We ran HSE on Zr3O4TeS (I4mm) and found that its calculated Eg (direct) is 1.86 eV.
We ran HSE on orthorhombic IrSbTe (Pca21) and found that its calculated Eg (direct) is 1.37 eV.
We ran HSEsol on monoclinic Cs2Zn3TeS3 (C2) and found that its calculated Eg (direct) is 3.36 eV, its calculated SOC-corrected band gap is 3.23 eV, its density is 4.60 g/cm^3 and its formation energy ΔEcp relative to the most competing phases is 33 meV atom⁻¹.
When rutile-type MnF2 is calculated with HSE06+D3, the calculated Eg (direct) is 4.86 eV and the density is 3.97 g/cm^3. Experimentally, MnF2 (P42/mnm) has a band gap of 9.0 eV (rutile) and a density of 3.98 g/cm³ (given as specific gravity).
We ran r²SCAN on tetragonal SnNF (P4/nmm) and found that its calculated Eg (direct) is 1.34 eV.
We ran HSE on Na2O2 (P-62m) and found that its calculated Eg (direct) is 4.45 eV.
We ran HSE on Cu4SiAs3P5 (P1) and found that its calculated Eg (direct) is 1.84 eV, its density is 4.80 g/cm^3 and its formation energy ΔEcp relative to the most competing phases is 18 meV atom⁻¹.
We ran HSE on NaLiSiF6 (P312) and found that its calculated Eg (direct) is 10.22 eV, its density is 2.76 g/cm^3 and its formation energy ΔEcp relative to the most competing phases is -5 meV atom⁻¹.